## Li$_{5}$SbO$_{5}$ in C2/m, No. 12
DFT (PBEsol) results
formation energy: -1.9 eV/atom

## H$_{2}$O in I4$_{1}$/amd, No. 141
r2SCAN+D3(BJ) results
formation energy: -1.1 eV/atom
measured: H2O (ice, P63/mmc): formation enthalpy = -292.72 kJ/mol, or -1.0113 eV/atom (298 K)